{"compound": "periodic bulk crystal of ZrF₄", "space_group": "C2/c", "system": "etch reaction ZrF4(s) + 2 PEt3(g) → ZrF4(PEt3)2(g)", "method": "ωB97M-V//r2SCAN+rVV10", "remark": "only r2SCAN+rVV10 has a lab check's verdict", "total reaction energy per atom removed [eV]": 0.83}
{"compound": "clean Cu(100) surface", "system": "surface Cu atom (bonded to 8 Cu, and to Si and I of the adsorbate; 0.1 Å above the adsorbate-free surface's top heavy atom; one of 2 alike) beside reacted SiH2I2 (split into SiH2 (on Cu) and 2 × I (on Cu)), surface coverage 0.99 nm⁻²", "method": "PBEsol ΔSCF on r2SCAN+rVV10 geometries", "remark": "its lab check passed, but had no case like this; other products may be lower", "Cu 2p3/2 binding energy (referenced to the Fermi level, calibrated to one measured line) [eV]": 932.88, "ΔBE(Cu 2p3/2) vs. the substrate peak [eV]": 0.07}
{"compound": "low quartz (O₂Si)", "system": "nearest-neighbor Oᵢ–Zr(Si) pair, lowest-energy structure taken separately for each charge", "method": "HSE06", "remark": "not checked against measurements", "lowest principal value of the force dipole tensor at defect charge q = 0 (positive when it dilates the crystal) [eV]": 1.8, "intermediate eigenvalue of the elastic dipole tensor in charge state 0 (positive for lattice expansion) [eV]": 7.5, "P1 in the 0 charge state (elastic dipole principal values ordered P1 ≥ P2 ≥ P3, positive for dilatation of the crystal) [eV]": 9.4}
{"compound": "amorphous multicomponent oxide with In, Ga and Zn cations in a mole ratio of 1:3:6", "system": "21 Ga atoms, non-defective cell, melt-quench realization 5", "method": "r2SCAN", "remark": "not checked against measurements; a learned potential made the glass", "site-to-site standard deviation of the initial-state gallium 1s core-level shift [eV]": 0.20, "minimum initial-state Ga 1s binding energy shift relative to the mean [eV]": -0.45, "maximum initial-state Ga 1s CLS (site BE minus the atoms' mean BE) [eV]": 0.42}
{"compound": "Si0.5Ge0.5(100)-(2×1), with one H on each dimer atom", "system": "etch step (*Ge)(*GeH)(*Si)SiH + H2O2(g) → (*GeH)(*Si)SiH(OH) + *Ge(OH) (H2O2 breaking the Si-Ge back bond), at the Si that starts bonded to H at 1.49, Si at 2.36, Ge at 2.40 and Ge at 2.45 Å, whose 2.40 Å bond breaks, 1.22 nm² cell", "method": "HSE06-D3(BJ)//r2SCAN+rVV10", "remark": "not checked against measurements; one random arrangement of the alloy", "ΔE_rxn from isolated reactants to product [eV]": -3.57}
{"compound": "clean C54 TiSi₂(001) surface", "system": "surface Si atom (bonded to 2 Si and 4 Ti, and to Ti of the adsorbate; 0.1 Å below the adsorbate-free surface's top heavy atom) beside reacted TiCp(NMe2)3 (split into C6H18N3Ti (on Si and Ti) and C5H5 (on Ti)), surface coverage 0.64 nm⁻²", "method": "RPBE ΔSCF on r2SCAN+rVV10 geometries", "remark": "its lab check passed, but had no case like this; the thin slab distorts; the surface is metastable, as it has a lower form; other products may be lower", "Si 2p3/2 binding energy (referenced to the Fermi level, calibrated to one measured line) [eV]": 98.94, "ΔBE(Si 2p3/2) vs. the substrate peak [eV]": -0.14}
{"compound": "the reaction H2* → 2 H* on Al-terminated γ-TiAl(110) precovered with 8.8 H per nm²", "system": "1.37 nm² cell", "method": "RPBE//rev-vdW-DF2", "remark": "not checked against measurements", "reaction energy E_rxn, non-interacting separate adsorbates [eV]": -0.21}
{"compound": "otherwise unpassivated InN(101̄0) surface", "system": "reaction H* + H* → H2(g) (recombinative desorption) at two top atoms that face each other across a trough (In-H and N-H), in-plane supercell area 1.61 nm²", "method": "HSE06-D3(BJ)//r2SCAN+rVV10", "remark": "not checked against measurements", "ΔE to the non-interacting products (reaction energy) [eV]": 1.73, "reaction energy to the adsorbed products, before desorption [eV]": 1.56, "desorption energy of the gas-phase product [eV]": 0.17}